DFT results

2H-MoS2 (P63/mmc) with P on 1.56% of the S sites (5.8×10²⁰ cm⁻³), bulk layered crystal, periodic array of neutral dopants, at the undoped r2SCAN+rVV10 lattice, no spin-orbit coupling; TASK on r²SCAN+rVV10 geometries (remark: the same calculation in HSE06 missed its lab check); rigid-band c-axis hole optical mass of the dopant-free host at the same carrier concentration 1.05 m₀; optical effective mass perpendicular to the c axis of the undoped host in the rigid-band approximation at the same hole concentration 0.727 m₀
Zn2SnO4 (P4122) with substitutional W_Zn on 3.12% of Zn sites, 7.7×10²⁰ /cm³, periodic array of neutral dopants, site beside 6 O, at the undoped r2SCAN lattice, site symmetry 2, no spin-orbit coupling; r2SCAN (remark: the same calculation in HSE06 missed its lab check); optical effective mass along the c axis (undoped host, rigid bands, same electron concentration) 0.403 m₀; optical effective mass normal to c of the undoped host at the same electron density in the rigid-band approximation 0.397 m₀
ZnO:V (P6₃mc) with [V] = 5.9×10²⁰ cm⁻³ (1.39% of Zn sites), periodic array of neutral dopants, at the undoped r2SCAN lattice, no spin-orbit coupling; r2SCAN (remark: the same calculation in HSE06 missed its lab check); optical effective mass along the c axis (undoped host, rigid bands, same electron concentration) 0.385 m₀; optical effective mass normal to c of the undoped host at the same electron density in the rigid-band approximation 0.401 m₀
γ-InSe (R3m) with Cl on 3.12% of the Se sites (5.3×10²⁰ cm⁻³), bulk layered crystal, periodic array of neutral dopants, site beside 3 In (in its layer's upper half, along z), at the undoped r2SCAN+rVV10 lattice, no spin-orbit coupling; LAK on r²SCAN+rVV10 geometries (remark: the same calculation in HSE06 missed its lab check); optical effective mass along the c axis (undoped host, rigid bands, same electron concentration) 0.324 m₀; optical effective mass normal to c of the undoped host at the same electron density in the rigid-band approximation 0.370 m₀
GaN (space group P6_3mc) doped with 6.1×10²⁰ cm⁻³ of Zr replacing 1.39% of the Ga atoms, periodic array of neutral dopants, at the undoped r2SCAN lattice, no spin-orbit coupling; r2SCAN (remark: the same calculation in HSE06 missed its lab check); optical effective mass along the c axis (undoped host, rigid bands, same electron concentration) 0.343 m₀; optical effective mass normal to c of the undoped host at the same electron density in the rigid-band approximation 0.386 m₀
rutile-phase GeO2 (space group P42/mnm) with 4.17% of the Ge atoms replaced by Sb (1.5×10²¹ cm⁻³), periodic array of neutral dopants, at the undoped r2SCAN lattice, no spin-orbit coupling; TASK on r²SCAN geometries (remark: the same calculation in HSE06 missed its lab check); optical effective mass along the c axis (undoped host, rigid bands, same electron concentration) 0.444 m₀; optical effective mass normal to c of the undoped host at the same electron density in the rigid-band approximation 0.533 m₀
wurtzite CdS (P63mc) with Br on 6.25% of the S sites (1.2×10²¹ cm⁻³), periodic array of neutral dopants, at the undoped r2SCAN+rVV10 lattice, no spin-orbit coupling; r2SCAN (remark: the same calculation in HSE06 missed its lab check); optical effective mass along the c axis (undoped host, rigid bands, same electron concentration) 0.487 m₀; optical effective mass normal to c of the undoped host at the same electron density in the rigid-band approximation 0.519 m₀